* a free-standing (010) film of 4 cation layers cut from polar orthorhombic (Pmn21) HfO2, indexed on a 3.4 × 5.1 × 3.8 Å cell, bare: r2SCAN+rVV10 (remark: not checked against measurements) separation of cation layers 1 and 2 (layer 1 outermost, mean of the two faces) 2.463 Å, separation of cation layers 2 and 3 (layer 1 outermost, mean of the two faces) 2.713 Å
* unsupported (1̄11) nanosheet comprising 6 cationic layers of m-Hf₀.₅Zr₀.₅O₂ (P21/c), clean (2×1) slab, Hf planes alternating with Zr planes: r2SCAN+rVV10 (remark: not checked against measurements) separation of cation layers 1 and 2 (layer 1 outermost, mean of the two faces) 3.163 Å, separation of cation layers 2 and 3 (layer 1 outermost, mean of the two faces) 3.152 Å, separation of cation layers 3 and 4 (layer 1 outermost, mean of the two faces) 3.152 Å
* free-standing (111) slab of polar orthorhombic (Pca21) ZrO₂ with 4 cation layers, polar along c, 1×2 lateral cell, O²⁻ excess on the positive face and equal deficit on the negative face, each 1 per 92 Å²: r2SCAN+rVV10 (remark: not checked against measurements) interplanar spacing of cation planes 1 and 2, indexed from the surface the polarization points toward 2.947 Å, interplanar spacing of cation planes 2 and 3, indexed from the surface the polarization points toward 2.967 Å, interplanar spacing of cation planes 3 and 4, indexed from the surface the polarization points toward 2.962 Å
* freestanding (001) film of orthorhombic TiO₂ (brookite, space group Pbca) with a thickness of 6 cation layers, Miller indices refer to a 9.2 × 5.4 × 5.1 Å cell, 1 O per 50 Å² cell on each surface replaced by 2 F each: r2SCAN+rVV10 (remark: not checked against measurements) separation of cation layers 1 and 2 (layer 1 outermost, mean of the two faces) 2.541 Å, separation of cation layers 2 and 3 (layer 1 outermost, mean of the two faces) 2.583 Å, separation of cation layers 3 and 4 (layer 1 outermost, mean of the two faces) 2.547 Å
* unsupported monoclinic θ-Al₂O₃(100) film (C2/m, 6 cation layers), 2×1 slab with NH₃ adsorbed on both sides, 1 per 33 Å² on each, indexed to a 11.8 × 2.9 × 5.6 Å cell: r2SCAN+rVV10 (remark: not checked against measurements) separation of cation layers 1 and 2 (layer 1 outermost, mean of the two faces) 2.843 Å, separation of cation layers 2 and 3 (layer 1 outermost, mean of the two faces) 2.849 Å, separation of cation layers 3 and 4 (layer 1 outermost, mean of the two faces) 2.841 Å
* (110)-cut slab of B1-ZnO (Fm-3m) with 10 cationic layers and vacuum on both sides, without adsorbed species: r2SCAN+rVV10 (remark: not checked against measurements) separation of cation layers 1 and 2 (layer 1 outermost, mean of the two faces) 1.289 Å, separation of cation layers 2 and 3 (layer 1 outermost, mean of the two faces) 1.638 Å, separation of cation layers 3 and 4 (layer 1 outermost, mean of the two faces) 1.447 Å, separation of cation layers 4 and 5 (layer 1 outermost, mean of the two faces) 1.539 Å, separation of cation layers 5 and 6 (layer 1 outermost, mean of the two faces) 1.479 Å
* substrate-free film of 4 cation layers cut parallel to (0001) from a wurtzite-type AlN crystal (P63mc), 3 H⁺ on the negative surface balanced by as many OH⁻ on the positive surface, adsorbed in a 33 Å² (2×2) cell: r2SCAN+rVV10 (remark: not checked against measurements) interplanar spacing of cation planes 1 and 2, indexed from the surface the polarization points toward 2.780 Å, interplanar spacing of cation planes 2 and 3, indexed from the surface the polarization points toward 2.486 Å, interplanar spacing of cation planes 3 and 4, indexed from the surface the polarization points toward 2.498 Å
* a free-standing (11-20) film of 7 cation layers cut from α (corundum, R-3c) Ga2O3, indexed on a 5.0 × 5.0 × 13.4 Å cell, bare: r2SCAN+rVV10 (remark: not checked against measurements) separation of cation layers 1 and 2 (layer 1 outermost, mean of the two faces) 2.580 Å, separation of cation layers 2 and 3 (layer 1 outermost, mean of the two faces) 2.499 Å, separation of cation layers 3 and 4 (layer 1 outermost, mean of the two faces) 2.495 Å